DFT results

| Crystal | Space group | Case | Functional | Formation enthalpy [eV atom⁻¹] |
|---|---|---|---|---|
| trigonal C4Hf2SiTi | P3m1 | P3m1 chemical order, 30% hetero-pairs | PBEsol | -0.1 |
| Cd7MgSeTe7 | R3m | - | PBEsol | -0.4 |